First-principles data

SnIn7Ca in No. 42, wavelength: 633, thickness: 10 | PBEsol, from the optical spectrum | free-carrier plasma energy 6.06 eV
Zn2Cu3Ca in No. 66 | r2SCAN meta-GGA | width of the photon-energy interval showing hyperbolic behaviour 0.00 eV | CIE 1976 a,b chroma 13 | CIE 1976 lightness (L*) 90 | a* 1 | b* component in CIE L*a*b* color space 13 | smallest eigenvalue of the plasma frequency tensor 6.02 eV
Sn2RbF5 in No. 44, gap: G0W0, wavelength: 240, thickness: 500 | r2SCAN+rVV10 with independent particles and G0W0's gap, at 240 nm (remark: on G0W0's gap) | RI at 240 nm 2.04 | birefringence Δn at 240 nm 0.150
SrBi2Al2O7 in C2/m | r2SCAN meta-GGA | εs 31.7
Be3NiCo in No. 63, element: Ni | r2SCAN, harmonic | r2SCAN-calculated lowest optical vibrational frequency at Γ (minus sign for imaginary modes) 163 1/cm | ω_max(Γ) (r2SCAN, no LO-TO splitting) 621 1/cm | lowest phonon frequency at cell-doubling wave vectors from r2SCAN (negative values denote imaginary modes) 131 1/cm | largest-magnitude imaginary frequency in the r2SCAN phonon spectrum (shown as negative, 0 if none) 0 1/cm | upper limit of the r2SCAN phonon spectrum 622 1/cm | average phonon frequency ⟨ω⟩ calculated with r2SCAN 395 1/cm
Mg3AuGa5 in P-62m | r2SCAN meta-GGA | solar absorptance of a flat surface 30 % | −ε1/ε2 at 300 nm 1.41 | optical reflectivity at a wavelength of 300 nm 71 % | T_vis (daylight, 10 nm thick film) 10 % | variation of reflectance R with polarisation at 300 nm 20 points | second-highest principal plasma energy divided by the highest 0.82
PbAgCs2Br2Cl4 in No. 139 | r2SCAN+rVV10 | volume per atom 31.6 Å³/atom
SrNaP in No. 129 | r2SCAN, of the electrons alone, at long wavelengths | optical refractive index 2.597 | birefringence 0.010
Ac3GaO6 in P21/c | r2SCAN, averaged at 300 K | mean hole effective mass mh* 2.94 m_0
Th2SrBaN4 in No. 194 | r2SCAN+rVV10 | formation energy -1.54 eV per atom
AuK3S3 in No. 71 | r2SCAN+rVV10 | volume per atom 26.5 Å³/atom
PbIn3Tl2Ba5 in No. 187 | r2SCAN meta-GGA | formation energy -0.60 eV per atom
LaCu2Si2 in I4/mmm | r2SCAN meta-GGA | electron-phonon resistivity at 300 K 12.9 uOhm cm
NbNBr2 in No. 11 | DD-r2SCANH with spin-orbit coupling | calculated electronic band gap 2.94 eV
BiCdNi3S2 in No. 166 | DFT (PBEsol) | ρ(300 K) for 8 nm × 8 nm wire 29.3 uOhm cm
Ni3K2As3 in No. 187 | r2SCAN+rVV10 | formation energy -0.40 eV per atom
CdMgSi2As4 in No. 82 | HSE06, on the structure from r2SCAN+rVV10 | HSE06 electronic dielectric constant 9.44
PtNiP4 in No. 10 | r2SCAN+rVV10 | magnetic moment per atom 0.00 μB per atom
Ac3TiBi5 in P63/mcm | r2SCAN+rVV10 | ρ_calc 10.24 g/cm³ | E_hull (compound itself excluded from the hull) -15 meV/atom | energy of cohesion 4.18 eV per atom | DOS at EF 0.29 per eV per atom
NaZnAs in P4/nmm | HSE06 hybrid DFT | calculated electronic band gap 1.22 eV
TiLiN3 in No. 12 | r2SCAN+D4 | formation energy -1.07 eV per atom
MoTi3C4 in No. 166 | r2SCAN meta-GGA | formation energy -0.75 eV per atom
NaRh2Si2 in I4/mmm | r2SCAN meta-GGA | ρ_calc 5.87 g/cm³ | E_hull (compound itself excluded from the hull) -15 meV/atom | energy of cohesion 4.97 eV per atom | DOS at EF 0.40 per eV per atom
NbBiO4 in No. 13 | r2SCAN meta-GGA | formation energy -2.29 eV per atom